[HSE06 on r2SCAN geometries] gallium zinc oxide (amorphous, 5 Ga per 1 Zn), Ga atom (bonded to 6 O; to 5 O without the defect; 3.95 Å from the defect) at interstitial H (charge -1; as a hydroxyl; nearest metals Ga at 2.5 Å, Ga at 2.5 Å, Ga at 2.5 Å, Zn at 2.6 Å and Ga at 3.2 Å) (remark: such values missed their lab check; a learned potential made the glass; metals trap two of the electrons): ⁷¹Ga quadrupolar coupling constant C_Q = -19.9 MHz
[r2SCAN] indium gallium oxide (amorphous, 1 In per 5 Ga), Ga atom (neighbours O at 1.83, 1.90, 2.12 and 2.23 Å; H at 1.58 Å; nearest metal Ga at 2.86 Å; 1.58 Å from the defect) at an O vacancy holding one H (charge +1; as H on metal; the missing O was bonded to 3 Ga; nearest metals Ga at 2.0 Å, Ga at 2.1 Å, Ga at 2.2 Å, In at 3.5 Å and In at 3.7 Å) (remark: such values missed their lab check; a learned potential made the glass): ⁷¹Ga quadrupolar coupling constant C_Q = 31.1 MHz, ηQ = 0.23